Calculated properties

According to r2SCAN meta-GGA, the (115) surface of Zr7AgGa2 (P4/mmm) has an E_vac − EF of 3.99 eV. At the r2SCAN meta-GGA level, the H interstitial in Cs2NaFe2Co10As36 (No. 147) shows an Eb of one added H atom of -1.07 eV, a volume change on inserting one H atom of 5.6 Å³ and a change in total magnetic moment of the cell on adding one H atom of 1.19 Bohr magnetons. According to a learned potential, on a structure that the potential relaxed and DFT didn't, Zr5Zn4 (No. 229) has a MLIP-relaxed volume (no DFT relaxation) of 18.87 Å³/atom, a MLIP formation energy (MLIP-relaxed structure, no DFT relaxation) of -0.213 eV per atom and a MLIP energy above competing phases (MLIP-relaxed structure, no DFT relaxation) of 52 meV/atom. According to r2SCAN meta-GGA, Sc6Ta3C6S2Br (No. 164) has a mass density of 6.86 g/cm^3, an energy above the convex hull of competing phases of 11 meV/atom, a cohesive energy per atom of 6.83 eV per atom and a density of states at the Fermi level of 0.25 per eV per atom. At the r2SCAN meta-GGA level, the (211) Heusler Co2NbGa surface shows a surface energy per unit area of 2.72 J/m^2. According to r²SCAN+rVV10, CsAgUTeS2 (No. 63) has an average volume per atom of 31.6 Å³/atom. According to r2SCAN meta-GGA, Mn2RuSn (No. 119) has an elastic shear modulus of 71 GPa and a Young's modulus of 182 GPa. At the r2SCAN meta-GGA level, Ta2MnSi6 (No. 71) shows an average volume per atom of 13.7 Å³/atom. According to r²SCAN+D4, the (010) Hg(NO3)2 surface (No. 68) has a surface energy per unit area of 0.12 J/m^2. According to r2SCAN meta-GGA, the N interstitial in ScMg2Si2 (No. 127) has an Eb of one added N atom of 2.09 eV, a volume change on inserting one N atom of 1.9 Å³ and a change in total magnetic moment of the cell on adding one N atom of 0.00 Bohr magnetons. At the DD-RSH-CAM, as a correction to r²SCAN+rVV10 level, the (2-1-16) TlGaF6 surface (No. 148) (remark: about 0.7 eV more on a face of like energy) shows an E_vac − E_VBM (DD-RSH-CAM) of 13.61 eV and a DD-RSH-CAM electron affinity of 5.29 eV. According to r2SCAN meta-GGA, sodium disilicate (Na2Si2O5) (No. 120) has a calculated VBM–CBM gap of 4.43 eV.